{"compound": "ordered Cd0.5Mg0.5S0.5Se0.5 (11-20)", "space_group": "R3m, rhombohedral", "system": "t_film = 8.3 Å", "method": "DFT-PBEsol", "average nearest-neighbour interatomic distance [Å]": 2.463, "slab thickness between the outermost nuclei [Å]": 6.994, "shortest interatomic distance [Å]": 2.384}